Computed values

Calculations on the reaction RhCp(CO)2* → Rh(CO)2* + (Cp)* on Rh(111) precovered with 5.7 CO per nm² (1.57 nm² cell) with optB88-vdW//rev-vdW-DF2 (remark: the same calculation in rev-vdW-DF2 missed its lab check on clean surfaces' barriers; DFT didn't follow the whole path) yield a barrier height from the adsorbed reactant to the transition state of 0.68 eV and an apparent activation barrier, referenced to the gas-phase reactant of -2.79 eV.
Calculations on the dissociation of adsorbed CHC into adsorbed C2 and H on Ir(100) with rev-vdW-DF2 (remark: this method missed its lab check) yield a barrier height from the adsorbed reactant to the transition state of 1.34 eV.
Calculations on the reaction CH3C(CH)CH3* → CH3C(C)CH3* + H* on Al/Ru-terminated RuAl(110) with optB88-vdW//rev-vdW-DF2 (remark: the same calculation in rev-vdW-DF2 missed its lab check) yield a barrier height from the adsorbed reactant to the transition state of 0.32 eV.
Calculations on the surface reaction cyclo[C(CH2)CCHCHCH]* -> cyclo[C(CH2)CCCHCH]* + H* on the (110) face of D0₂₃ ZrAl3, Al-terminated with r2SCAN+rVV10//rev-vdW-DF2 (remark: the same calculation in rev-vdW-DF2 missed its lab check) yield a barrier height from the adsorbed reactant to the transition state of 1.25 eV.
Calculations on surface reaction Co(CH3N(CH3)CH2CHN(CH3)CH3)Cl2* = CoCl2* + CH3N(CH3)CH2CHN(CH3)CH3* at Co(0001) with r2SCAN+rVV10//rev-vdW-DF2 (remark: the same calculation in rev-vdW-DF2 missed its lab check; its magnetic state may differ from rev-vdW-DF2's) yield a barrier height from the adsorbed reactant to the transition state of 0.29 eV.
With RPBE//rev-vdW-DF2, we obtain for the decomposition of chemisorbed or physisorbed CH3CH(CH3)NC(CH)NCH(CH3)CH3 to surface-bound CH3CH(CH3)NC(C)NCH(CH3)CH3 and H on Co/Si-terminated CoSi2(110) a barrier height from the adsorbed reactant to the transition state of 0.43 eV.
Calculations on CH3CH2CH2C* dissociating to CH3CH2CHC* + H* on Al/Cu-terminated η2-CuAl(001) (b < c < a) with RPBE//rev-vdW-DF2 yield a barrier height from the adsorbed reactant to the transition state of 1.14 eV.
With RPBE//rev-vdW-DF2, we obtain for the surface reaction N2H4(ads) → 2 NH2(ads) on Ru(0001) with CO preadsorbed at a coverage of 9.8 nm⁻² (1.02 nm² surface supercell) a barrier height from the adsorbed reactant to the transition state of 0.85 eV, a reverse Ea relative to isolated adsorbed products of 1.89 eV and a change in transition-state energy from the clean surface, with both energies relative to the gas of 0.54 eV.